DFT results

| Formula | Space group | Functional | Bulk modulus B_0 [GPa] |
|---|---|---|---|
| dicobalt phosphide | #225 | r2SCAN | 244 |